formula; symmetry; method; result
SrZrTeO₆; #163; r²SCAN; electron band mass 0.84 m0
YbBr2; Pnnm; r2SCAN+rVV10; "energy above the convex hull 16 meV/atom; cohesive energy of the solid 3.90 eV/atom; density 5.81 g cm⁻³; DFT+SOC formation energy -2.120 eV/atom"
Sr₃PdP₄; #71; r²SCAN; volume per atom 24.6 Å³/atom
ScMg₂Rh; #99; r²SCAN; "absorption cross section per unit volume of a small sphere in water from 400 to 700 nm 19 μm²/μm³; absorption cross section per unit volume of a small sphere in water from 700 to 1350 nm 6.4 μm²/μm³"